DFT results

Sr2FeRuO6 (Fm-3m) by DFT (LDA) (remark: doubtful: it includes the strain energy of another functional's geometry) → mixing enthalpy with respect to Pm-3m SrFeO3 and Pm-3m SrRuO3 26.28 meV/atom